First-principles data

[DFT (PBEsol)] α-cristobalite SiO2(101) with 4.9 single silanols per nm², band of the Hf-N stretch of N bonded to two C, Hf and Zn (mixed with the skeletal bend at N bonded to two C, Hf and Zn; skeletal bend at Zn bonded to N and three O; one mode per cell) at the reacting site after the step Zn-O-H* + Hf(NMe2)4 → Zn-O-Hf(NMe2)3* + HNMe2 (earlier: ZnMe2 binds at O-H and loses Me as CH4, then H2O replaces the grafted group's Me with OH, releasing CH4), 1.6 nm² cell (remark: not checked against measurements; the product may have lower forms; rough, from few k-points): integrated IR absorption intensity per cell, summed over both in-plane polarisations = 16 km/mol